Simulation summary

Task: estimate the DFT (r2SCAN) result for neutral Vac_Ag in Cs12LiAg5BiTa5Te24 (space group No. 22).
Answer: vacancy-induced change in total magnetic moment 0.78 μ_B

Q: What does DFT (r2SCAN) give for Y2AlIrW2O12 (space group P21)?
A: The bulk modulus B is 187 GPa.

Task: estimate the DFT (r2SCAN) result for the (3-2-18) face of TlCuZn12S14 (space group No. 146).
Answer: E_surf 0.5 J m-2

Task: estimate the r2SCAN+rVV10 result for Mg6SbAsN2 (space group No. 123).
Answer: theoretical VBM–CBM gap 1.6 eV